Simulation summary

A neutral oxygen-site vacancy (next to 1 Ge, 1 Si and 1 Sn) in SnGe2SiO8 (Cmmm, No. 65) (relative to the pure elements, supercell of 24 atoms) was studied in r2SCAN, where its energy of formation equals 4.90 eV.
In2AsSb (P3m1) was studied in PBE, where its volume per atom equals 32.9 Å³/atom.